At the rev-vdW-DF2 level, SiHBr₃(ads) → SiHBr₂(ads) + Br(ads) on tetragonal MoSi₂(110) (Mo/Si termination) (remark: it probably has a faster way to split; the saddle is mainly another motion than the bond's breaking; further bonds break past the saddle) shows a Si-Br distance in the transition state (breaking bond) of 2.56 Å, a magnitude of the transition state's imaginary frequency (rigid slab) of 111 cm-1, a net Bader charge on the adsorbate in the transition state of -0.91 e and a zero-point correction to the forward barrier of -0.03 eV.